Computed values

| formula | space group | case | theory | remark | result |
|---|---|---|---|---|---|
| indium gallium sulfide (InGaS$_3$) | R3c | - | r2SCAN | - | m$_e$* 0.10 m₀ |
| Zr-Al-Pb compound Zr$_4$AlPb | P$\bar{6}$m2 | - | SevenNet-0 (machine-learned potential) | without LO-TO splitting | highest-frequency Γ mode without LO–TO splitting 220 cm^-1 |
| As$_2$In$_5$Sb$_3$ (1 0 0) | I$\bar{4}$m2 | t$_{film}$ = 6.9 Å | PBE | - | ⟨d$_{NN}$⟩ 2.762 Å; slab thickness d between the centres of the outermost atoms 5.258 Å; minimum interatomic distance 2.678 Å |
| PdS$_3$Se$_3$Ta$_2$ | - | freestanding sheet | PBEsol | - | average DOS within approximately ±0.4 eV of the Fermi level 0.147 states/eV per atom |
| HfSe2 | - | Pt substituting for Hf in a sheet, 1 in 12 | PBEsol | doubtful | substitution energy 3.52 eV |
| BrCl$_3$Li$_4$ | Cmmm | substitutional Te on the Br site, substitution level 1/4 | PBE | - | calculated max. energy gap near E$_F$ 3.676 eV; calculated gap between the highest occupied and lowest unoccupied levels 0.000 eV |
| yttrium scandium nitride (YScN$_2$) | C2/m | - | PBEsol | - | compression modulus 187 GPa |
| 1T-Se$_2$Ti | - | freestanding sheet, layer count 3 | PBE+D3(BJ) | - | energy of cleavage 0.61 J m⁻² |
| θ-Al2Cu | I4/mcm | (100) surface, 9.1 Å film | r2SCAN | - | average DOS within approximately ±0.2 eV of the Fermi level 0.366 states/eV per atom |
| Ga$_3$InSe$_3$Te | P3m1 | substitutional Cd on the In site, substitution level 1/4 | PBE+D3(BJ) | doubtful: the moment doesn't fit the electron count, so bands are partly filled on this k-mesh | total magnetic moment per cell 0.556 μ_B; maximum local spin moment 0.080 μ_B |
| Zn2As3I | C2/c | (001) surface, 7.7 Å film | PBE | - | ⟨d$_{NN}$⟩ 2.499 Å; slab thickness d between the centres of the outermost atoms 7.256 Å; minimum interatomic distance 2.419 Å |
| Ge2SiC | P3m1 | (11-20) surface, 3.5 Å film | r2SCAN | - | E$_{vac}$ − E$_{CBM}$ 4.41 eV |
| hafnium zirconium titanium oxide (HfZrTi$_2$O$_8$) | Imm2 | (0 1 0)-oriented surface, t$_{film}$ = 10.1 Å | PBEsol | - | calculated E$_g$ (direct) 1.824 eV |
| Mn-Au compound MnAu$_4$ | I4/m | (1 1 0)-oriented surface, t$_{film}$ = 13.7 Å | LDA | - | net magnetic moment μ 0.84 μ_B/atom |
| In5GaN6 | P31m | - | PBEsol | - | atomic volume 14.7 Å³/atom |
| scandium aluminum indium oxide (ScAl$_2$InO$_6$) | Cm | - | r2SCAN | - | m$_e$* 0.48 m₀ |
| nickel silicide (Ni$_3$Si) | P4/mmm | ε$_{biaxial}$ = +2%, strain plane (001) | PBEsol | - | unit-cell parameter a 3.530 Å; unit-cell edge length c 3.388 Å |
| rock salt InN (0 0 1) | - | t$_{film}$ = 11.6 Å | revPBE+D3(BJ) | - | surface energy γ 1.35 J m⁻² |
| C$_2$SiSn (11$\bar{2}$0) | R3m | t$_{film}$ = 10.0 Å | PBEsol | - | ⟨d$_{NN}$⟩ 1.918 Å; slab thickness d between the centres of the outermost atoms 8.800 Å; minimum interatomic distance 1.809 Å |
| BrIIn$_2$ | Amm2 | - | r²SCAN+rVV10 | - | m$_e$* 0.24 m₀ |
| C$_2$GeSi$_2$Sn | P3m1 | - | MACE-MPA-0 (machine-learned potential) | without LO-TO splitting | highest-frequency Γ mode without LO–TO splitting 726 cm^-1 |
| W2GeSi3 | - | (010) film, about 12 Å thick ({110} on the underlying tetragonal axes), with Pt for the outermost Ge | PBE | - | ⟨d$_{NN}$⟩ 2.574 Å; vertical height h between the lowest and highest atoms 9.884 Å; minimum distance d$_{min}$ from a substitution site to any atom in the rest of the slab 2.606 Å |
| O$_8$Si$_2$TiZr | P1 | - | HSEsol | - | calculated energy gap 5.74 eV |
| hafnium zirconium titanium silicide (Hf$_2$ZrTiSi$_4$) | Pm | - | PBEsol | - | unit-cell parameter a 5.174 Å; unit-cell parameter b 3.727 Å; unit-cell edge length c 6.780 Å |
| Li-Mg-Ag-Zn compound Li$_2$MgAg$_4$Zn | R$\bar{3}$m | (10$\bar{1}$0)-oriented surface, t$_{film}$ = 5.3 Å | PBE | - | WF 3.77 eV |
| SiSnTe | P4/nmm | substitutional P on the Te site, substitution level 1/8 | rVV10 | - | average DOS within approximately ±0.4 eV of the Fermi level 0.476 states/eV per atom |
| SSe$_5$Sn$_8$Te$_2$ | Pm | - | rev-vdW-DF2 | - | average distance between Sn and its 3 nearest neighbours 2.851 Å |
| CGe$_3$Si$_4$ | P$\bar{4}$3m | neutral vacant C site, 32-atom host supercell | LDA | - | average DOS within approximately ±0.4 eV of the Fermi level 0.224 states/eV per atom |
| AsBiBrNa | R3m | neutral vacant Bi site, relative to the pure elements, supercell of 28 atoms | LDA | doubtful: it includes the strain energy of another functional's geometry | defect formation energy 3.07 eV |
| Ge$_3$Si$_{13}$ | P1 | substitutional Ga on the Si site (site 4 of 13), substitution level 1/26 | PET-MAD-S 1.6 (machine-learned potential) | - | substitution energy 0.16 eV |
| europium cadmium arsenide (EuCd$_2$As$_2$) | P$\bar{3}$m1 | (0001)-oriented surface, t$_{film}$ = 7.3 Å | PBE | - | maximum local spin moment 6.608 μ_B |
| BC$_5$Li (0 1 0) | Amm2 | t$_{film}$ = 3.8 Å | PBE | - | surface energy γ 3.48 J m⁻² |